When As<sub>2</sub>Se<sub>3</sub> (arsenic(III) selenide) (C2/m) is calculated with TASK, the calculated E<sub>gap</sub> is 1.03 eV. In the lab, As2Se3 (amorphous) shows an optical gap of 1.8 eV (300 K, optical absorption).
We ran hybrid DFT (HSE06) on HfMn<sub>2</sub>Pt<sub>9</sub> (P-3m1) and found that its calculated E<sub>gap</sub> is 0.00 eV.